Calculated properties

Q: What does RPBE give for Mn diffusion along the coincidence interface between Rh (111) and the (0001) face of β-Si3N4 (coincidence-site match of 25:3 surface cells, θ = 30°, Si3N4 strain 2%, 2%) (remark: the same calculation in r2SCAN missed its lab check; an idealized interface)?
A: The diffusion activation energy along [-101], including any defect formation is 2.57 eV, the diffusion activation energy along [1-21], including any defect formation is 2.57 eV, the change in diffusion activation energy from bulk to boundary (direction of lowest activation energy) is -0.76 eV and the effective boundary activation energy with segregation, Q_gb + E_seg, minus the bulk activation energy (lowest-Q direction) is -1.09 eV.

Task: estimate the LAK on r²SCAN geometries result for a Zn atom (bonded to 4 O; 3.67 Å from the defect) at an O vacancy holding one H (charge +1; as H on metal; the missing O was bonded to 1 In, 1 Ga and 2 Zn; nearest metals Zn at 1.8 Å, Zn at 1.9 Å, In at 2.2 Å, Ga at 2.3 Å and Zn at 3.4 Å) in amorphous In-Ga-Zn oxide (In:Ga:Zn = 2:1:3) (remark: such values missed their lab check; a learned potential made the glass).
Answer: zinc-67 quadrupolar coupling C_Q -29.8 MHz

Q: What does r²SCAN on r²SCAN+rVV10 geometries give for the reaction Si-Si + HCl → Si-Cl + H-Si of one molecule with one Si-Si bond in a-SiO_x with x = 1.5 (simulation cell: Si44O66) (at the bond with the most stable TS found) (remark: barely checked against measurements; the glass is a bond-switching model; probably about 0.2 eV too low, to judge by coupled cluster on molecules)?
A: The reaction barrier measured from the molecule's most stable state beside the bond is 1.13 eV.

Q: What does r²SCAN+rVV10//rev-vdW-DF2 give for I loss from SiH2I2* to give SiH2I* and I* on the Si-terminated (10-12) facet of NbSi2 already carrying 13.7 Si adatoms per nm² (lateral cell area: 1.53 nm²) (remark: the same calculation in rev-vdW-DF2 missed its lab check on clean surfaces' barriers; the layer has a lower arrangement that the search missed)?
A: The intrinsic activation energy of the surface step, from the adsorbed reactant is 0.26 eV and the transition-state energy referenced to the vapour-phase reactant is -0.37 eV.